Calculated properties

According to HSE06, with a core hole, TaW3O12(NO2) (#166) (element: O) has a range of the O 1s binding energies over the sites in HSE06 of 8.21 eV.
At the HSE06, with a core hole level, Ca6La6ScGa6Al6Hf6SbO48 (#1) shows a range of the O 1s binding energies over the sites in HSE06 of 0.99 eV.
According to HSE06, with a core hole, La15Al15HfSnO48 (R3) (element: O) has a range of the O 1s binding energies over the sites in HSE06 of 0.55 eV.
According to HSE06, with a core hole, CsW6Sb2O24(NO2) (#146) (element: O) has a range of the O 1s binding energies over the sites in HSE06 of 7.99 eV.
At the HSE06, with a core hole level, In2O3 (#60) shows a range of the O 1s binding energies over the sites in HSE06 of 0.14 eV.
According to HSE06, with a core hole, Sn3W2O9 (#176) (element: O) has a range of the O 1s binding energies over the sites in HSE06 of 0.53 eV.